Simulation summary

| crystal | symmetry | system | functional | result |
|---|---|---|---|---|
| alpha-aluminium oxide | R-3c | nearest-neighbor Zn_Al–Si_Al pair, charge +1, spin 1/2, about C1 symmetry, nucleus: O with 3 Al at 1.84 to 1.95 Å and 1 Zn at 1.92 Å, 2.7 Å from the atom with the most spin | PBEsol on HSE06 geometries | isotropic ¹⁷O hyperfine coupling a -14.7 MHz; axial ¹⁷O hyperfine coupling b (A∥ = a + 2b) -22.3 MHz; quadrupole coupling eQVzz/h of ¹⁷O -3.62 MHz; net spin on the atom (in its Voronoi cell) 0.136 electrons |
| baddeleyite (zirconium oxide) | - | Mn_Zr defect, charge -1, spin 2, about C1 symmetry, nucleus: O with 3 Zr at 2.09 to 2.19 Å and 1 Mn at 2.28 Å, 2.28 Å from the atom with the most spin | hybrid DFT (HSE06) | isotropic ¹⁷O hyperfine coupling a -10.7 MHz; axial ¹⁷O hyperfine coupling b (A∥ = a + 2b) -1.80 MHz; quadrupole coupling eQVzz/h of ¹⁷O -0.91 MHz; field-gradient asymmetry η 0.20; net spin on the atom (in its Voronoi cell) 0.046 electrons; net s spin on the atom (in its PAW sphere) 0.005 electrons |